DFT results

Task: estimate the PET-MAD-S 1.6 (machine-learned potential) result for TlAgSnFCl5 (Imm2).
Answer: highest zone-centre vibration of the computed cell 546.2 cm⁻¹

Task: estimate the r2SCAN meta-GGA result for Se2Zr (Pca21, no. 29).
Answer: hole mass (harmonic mean over directions) 0.322 m_e

Task: estimate the r2SCAN meta-GGA result for neutral V_Ti in Al6ScTi (P4/mmm, no. 123) (64-atom simulation cell, with respect to the elemental phases).
Answer: formation energy 1.55 eV

Task: estimate the HSE12s result for a sheet of Ga2Te5 (Cmc21, no. 36) (1-layer).
Answer: electron affinity 3.84 eV